Computed values

HISS run on N dangling bond (backed by two Si) near the interface of SiO2 on Si3N4 (model 2), 1.2 Å into the amorphous Si3N4 from interface 2 (remark: one site in one model; shallow levels aren't counted) finished: stable charge with the Fermi level at the VBM of amorphous Si3N4 = 1 e, stable charge with the Fermi level at the CBM of amorphous Si3N4 = -1 e